Calculated properties

At the r2SCAN+rVV10 level, the band of the bend of SiH bonded to three Si (mixed with the symmetric Si-C stretch of CH3 bonded to Si; 2 modes per cell) at the reacting site after the step Si-H* + SiMe3Cl → Si-SiMe3* + HCl on hydrogen-terminated silicon (100)-(2×1) with one hydrogen atom at each end of every dimer (computational cell 1.2 nm² in area) (remark: the product may have lower forms) shows a harmonic wavenumber of the band's lowest mode of 607 cm-1 and a harmonic wavenumber of the band's highest mode of 631 cm-1.